DFT results

| formula | system | method | remark | net Ir growth per cycle (100 °C) [atoms/nm²] | net Ir growth per cycle (200 °C) [atoms/nm²] | net Ir growth per cycle (300 °C) [atoms/nm²] | net Ir growth per cycle (400 °C) [atoms/nm²] |
|---|---|---|---|---|---|---|---|
| thermal ALD cycle IrF6 / purge / (CH3)2NNH2 / purge for Ir on Ir(111) | doses: 10 Pa for 2 s then 100 Pa for 10 s, with 5 s purges | a mean-field microkinetic model on optB88-vdW//rev-vdW-DF2 (worse than guessing on published processes) | this model missed its lab check; no growth of Ir, with solid C favoured; that may be false, as this functional puts deposition too far uphill | 0.00 | 0.00 | 0.00 | 0.00 |